Simulation summary

crystal	symmetry	method	volume [Å³ per atom]
Na2LiSn3N3	Cmc2_1	r2SCAN+rVV10	16.7
RbAgZrSeS2	Cmcm	r2SCAN+rVV10	24.8
FeTi3TaO10	Imma	r2SCAN+U	11.9
MgAl6SiP8	Pm	r2SCAN	20.7